DFT results

Task: estimate the RPBE result for interstitial S in Ni (space group Fm-3m) (ferromagnetic, under 1 bar of S2, if no compound forms) (remark: not checked against measurements).
Answer: log₁₀ solubility of S (S/host atomic ratio) at 100 °C -24.8, log₁₀ solubility of S (S/host atomic ratio) at 400 °C -16.1 and log₁₀ solubility of S (S/host atomic ratio) at 800 °C -12.0

Task: estimate the PBEsol on rescaled r2SCAN geometries result for S<sub>i</sub> in platinum dialuminide (PtAl<sub>2</sub>) (space group Fm-3m) (kick-out configuration with S on the Pt site, in equilibrium with 1 bar S<sub>2</sub>, provided no compound precipitates) (remark: not checked against measurements; the lowest interstitial has a host atom off its site, which may take a high barrier to reach; in the undisturbed crystal it would dissolve less, bind to vacancies much more strongly and perhaps move faster; beyond the dilute limit, so only a formal value).
Answer: log₁₀ solubility of S (S/host atomic ratio) at 100 °C 11.0, log₁₀ solubility of S (S/host atomic ratio) at 400 °C 4.3 and log₁₀ solubility of S (S/host atomic ratio) at 800 °C 1.3